Simulation summary

r2SCAN+rVV10 run on Sr3Ca4Bi4 (Immm) finished: J_s = 0.059 T, degree of spin polarisation at the Fermi energy = 99 %
r2SCAN run on monoclinic Ir2 Ni3 Rh2 (C2/m, #12) finished: J_s = 0.36 T, degree of spin polarisation at the Fermi energy = -2 %